[LDA] BiCuSCl₂ in Cmcm, #63, -1% uniaxial deformation along [100]: energy relative to the unstrained cell = 0.299 meV/atom, uniaxial stress, positive in tension = -0.467 GPa
[r²SCAN+rVV10] MoWS₂Se₂ in P3m1, #156, (0001) biaxial strain, ε_∥ = +2%, ε_⊥ = 0: energy relative to the unstrained cell = 12.45 meV/atom, mean in-plane stress, positive in tension = 4.964 GPa
[LDA] CuTlSe2 in I-42d, -0.75% biaxial strain in the (110) plane: energy relative to the unstrained cell = 0.932 meV/atom, mean in-plane stress, positive in tension = -0.761 GPa
[PET-MAD-S 1.6 (machine-learned potential)] InBNSb in P3m1, +0.75% biaxial strain in the (11-20) plane: energy relative to the unstrained cell = 1.107 meV/atom, mean in-plane stress, positive in tension = 1.412 GPa
[PET-OMat-S (machine-learned potential)] CoIr₂Ru₃ in P3̄m1, #164, +1.5% uniaxial deformation along [0001]: energy relative to the unstrained cell = 4.810 meV/atom, uniaxial stress, positive in tension = 7.395 GPa
[GFN1-xTB (tight binding)] In₅P₄As in R3m, #160, biaxial ε_∥ = -3%, (0001) plane: energy relative to the unstrained cell = 17.59 meV/atom, mean in-plane stress, positive in tension = -3.540 GPa
[PET-MAD-S 1.6 (machine-learned potential)] BaFe2S3 in Cmcm, +1.5% uniaxial strain along [100], other dimensions held: energy relative to the unstrained cell = 1.158 meV/atom, uniaxial stress, positive in tension = 1.233 GPa
[r²SCAN] CdTeMoO₆, freestanding sheet, in-plane uniaxial ε = +1.5%, ⊥ shortest lattice translation: energy relative to the unstrained cell = 0.026 meV/atom, uniaxial stress, positive in tension = 0.398 N/m
[PBE] Hf3ZrO8 in Pmm2, +0.8% biaxial strain in the (001) plane: energy relative to the unstrained cell = 2.285 meV/atom, mean in-plane stress, positive in tension = 4.363 GPa
[Buckingham (force field)] TiO₂ in P6₂22, #180, biaxial ε_∥ = -4.5%, (112̄0) plane: energy relative to the unstrained cell = 14.09 meV/atom, mean in-plane stress, positive in tension = -2.168 GPa
[PBE] RhSi in P2₁/c, #14, biaxial ε_∥ = -1%, (100) plane: energy relative to the unstrained cell = 3.254 meV/atom, mean in-plane stress, positive in tension = -3.802 GPa
[PET-OMAD-S+D3(BJ) (machine-learned potential)] ZrTiN2O in Cc, -2% biaxial strain in the (001) plane: energy relative to the unstrained cell = 12.91 meV/atom, mean in-plane stress, positive in tension = -9.470 GPa
[MEAM (force field)] Ti2Pd3 in Cmcm, +2.4% shear strain between [010] and [001]: energy relative to the unstrained cell = 0.022 meV/atom, shear stress = -0.137 GPa
[PET-MAD-S 1.6 (machine-learned potential)] SiSn in Pmma, #51, biaxial ε_∥ = -0.75%, (001) plane: energy relative to the unstrained cell = 0.921 meV/atom, mean in-plane stress, positive in tension = -0.734 GPa
[GFN1-xTB (tight binding)] In₄PAs₃ in Pmm2, #25, biaxial ε_∥ = +3.6%, (001) plane: energy relative to the unstrained cell = 10.47 meV/atom, mean in-plane stress, positive in tension = 1.687 GPa
[LDA] rutile GeO2 in P42/mnm, +1.6% biaxial strain in the (001) plane: energy relative to the unstrained cell = 5.309 meV/atom, mean in-plane stress, positive in tension = 5.919 GPa